Simulation summary

Within r2SCAN+rVV10, a freestanding (011)-oriented monoclinic Hf<sub>0.5</sub>Zr<sub>0.5</sub>O<sub>2</sub> (P21/c) thin film with a thickness of 16 cation layers (bare, with alternating planes of hafnium and zirconium) (remark: not checked against measurements) is found to have a mean cation–anion bond length in cation layer 1 (numbered from the higher-vacuum-level side) of 2.070 Å, a mean cation–anion bond length in cation layer 2 (numbered from the higher-vacuum-level side) of 2.126 Å, a mean cation–anion bond length in cation layer 3 (numbered from the higher-vacuum-level side) of 2.132 Å, a mean cation–anion bond length in cation layer 4 (numbered from the higher-vacuum-level side) of 2.136 Å, a mean cation–anion bond length in cation layer 5 (numbered from the higher-vacuum-level side) of 2.134 Å and a mean cation–anion bond length in cation layer 6 (numbered from the higher-vacuum-level side) of 2.134 Å.
Within r2SCAN+rVV10, a vacuum-separated ZrO<sub>2</sub> (001) slab containing 12 cation planes and constructed from the non-centrosymmetric orthorhombic structure (space group Pca2_1) (P ∥ c, 1×2 cell, 1 O²⁻ moved (P− face → P+ face) per 53 Å²) (remark: not checked against measurements) is found to have a ⟨d<sub>bond</sub>⟩ in cation layer 1 from the P+ face of 2.046 Å, a ⟨d<sub>bond</sub>⟩ in cation layer 2 from the P+ face of 2.142 Å, a ⟨d<sub>bond</sub>⟩ in cation layer 3 from the P+ face of 2.156 Å, a ⟨d<sub>bond</sub>⟩ in cation layer 4 from the P+ face of 2.149 Å, a ⟨d<sub>bond</sub>⟩ in cation layer 5 from the P+ face of 2.149 Å and a ⟨d<sub>bond</sub>⟩ in cation layer 6 from the P+ face of 2.149 Å.